First-principles data

Compound	Symmetry	Case	Method	Remark	Result	measured
α-elemental iron (001) surface	-	7.0 Å slab	PBE	doubtful: it includes the strain energy of another functional's geometry	γ_surf 2.74 J/m^2	Fe (bcc, Im-3m): mean surface energy 2.1 J/m²
InBSb2	P-4m2, No. 115	Ge replacing In, substituted fraction x = 1/8	r2SCAN	doubtful	average DOS within approximately ±0.4 eV of the Fermi level 0.162 states/eV per atom	-
Hf2ZrS3Se3	Cm	sheet, 1 layer	HSE06@PBE	-	computed electronic band gap 1.51 eV	-
W3Au	Fm-3m	-	PET-OMat-S (machine-learned potential)	doubtful: the cell and its end members may not have kept one structure	mixing energy relative to Au and W in the Im-3m structure 528.7 meV atom⁻¹	-
thallium thiogallate	P3m1, No. 156	2D form, number of layers: 4	LDA	doubtful	work function 6.74 eV	-
W2S3Se	Pmn21, No. 31	2D form, number of layers: 3	PBE+rVV10L	doubtful	ionization potential (IP) 5.54 eV	-
Y3Sc3InN7	R3m, No. 160	-	PBEsol	-	lattice parameter a 3.310 Å; unit cell dimension c 56.08 Å	-
thortveitite-type cadmium diarsenate	C2/m, No. 12	-	PBE	-	computed electronic band gap 1.51 eV	-